Simulation summary

[TASK] InSe (C2/m, no. 12), biaxially strained by -1% in the (100) plane: electron effective mass = 0.27 m0; vs experiment: unstrained InSe (phase not stated): electron mass = 0.143 m_e
[LDA+U] UK₂Br₆ (Fm3̄m, no. 225): net spin moment = 0.22 μ_B/atom
[r2SCAN meta-GGA] Ba2Pd2SeS3 (C2): theoretical density = 5.178 g cm⁻³, mean NN distance = 2.580 Å, lattice parameter along the a axis = 15.70 Å, lattice parameter b = 6.905 Å, unit cell dimension c = 10.80 Å, cell angle beta (conventional cell) = 133.5 °
[r2SCAN meta-GGA] WCu₂O₅ (C2/m, no. 12): mean atomic volume = 13.6 A^3/atom
[HSE06 hybrid DFT] Gd₃O (P6₃22, no. 182): theoretical bandgap energy = 0.00 eV
[MEAM (force field)] CuCo (P4/nmm, no. 129), at p = 10 GPa: enthalpy difference with respect to the P3̄m1 structure = 43.03 meV per atom
[r2SCAN meta-GGA] AgCu3Au3In (P-6m2): lattice parameter along the a axis = 5.737 Å, unit cell dimension c = 4.473 Å, theoretical density = 13.08 g cm⁻³, mean NN distance = 2.774 Å, shortest Au nearest-neighbour distance = 2.764 Å, longest Au bond length in the first coordination shell = 2.951 Å
[HSE06 hybrid DFT] cubic MnKCl₃, -3% equibiaxial strain in (111), other strain components zero: theoretical bandgap energy = 5.55 eV